- K3P2F12I in R-3c, rhombohedral: r2SCAN+rVV10 magnetic moment 0.00 μB/atom
- Mg2Sc in I4/mmm, tetragonal: DFT (r2SCAN) magnetic moment 0.00 μB/atom
- CoSc(BO3)2 in P21/c: r2SCAN+rVV10 magnetic moment 0.00 μB/atom
- Pb5Sr3TeBr14 in P2_1/m, monoclinic: HSE06+D3 magnetic moment 0.00 μB/atom
- Rb2W3O12Te in P31c, trigonal: DFT (r2SCAN) magnetic moment 0.00 μB/atom
- SnTlIF2 in Cm, monoclinic: DFT (r2SCAN) magnetic moment 0.00 μB/atom
- NaGeNbO5 in Cc, monoclinic: r2SCAN+rVV10 magnetic moment 0.00 μB/atom
- ZnSiO3 in R-3c, rhombohedral: hybrid DFT (HSE06) magnetic moment 0.00 μB/atom
- Re2O3NF2 in Pmmm, orthorhombic: r2SCAN+rVV10 magnetic moment 0.00 μB/atom
- GaNH2F2 in C2/m, monoclinic: r2SCAN+rVV10 magnetic moment 0.00 μB/atom
- NbH in Fm-3m, cubic: DFT (PBE) magnetic moment 0.00 μB/atom
- InLiO2 in I4_1/amd, tetragonal: DFT (r2SCAN) magnetic moment 0.00 μB/atom
- Li6SiSb in P4/mmm, tetragonal: DFT (r2SCAN) magnetic moment 0.00 μB/atom
- NiNa2P2 in P2_1/c, monoclinic: DFT (r2SCAN) magnetic moment 0.00 μB/atom
- NbThN3 in R3m, rhombohedral: DFT (r2SCAN) magnetic moment 0.00 μB/atom
- Zn2NiLi6Ge3 in Imm2, orthorhombic: DFT (r2SCAN) magnetic moment 0.00 μB/atom
- Cu4CdIn in F-43m: DFT (r2SCAN) magnetic moment 0.00 μB/atom
- ReHfSi in P-62m, hexagonal: r2SCAN+rVV10 magnetic moment 0.00 μB/atom
- Al2RuRe8Si3 in P4/mmm, tetragonal: DFT (r2SCAN) magnetic moment 0.00 μB/atom
- UN2 in Fm-3m, cubic: DFT (r2SCAN) magnetic moment 0.00 μB/atom
- hexagonal WC in P-6m2, hexagonal: DFT (r2SCAN) magnetic moment 0.00 μB/atom
- Zn4SbTe2Br in I-4, tetragonal: r2SCAN+rVV10 magnetic moment 0.00 μB/atom
- RbBr2F in Pmc2_1, orthorhombic: DFT (r2SCAN) magnetic moment 0.00 μB/atom
- AlAgRe in P4/nmm, tetragonal: DFT (PBE) magnetic moment 0.00 μB/atom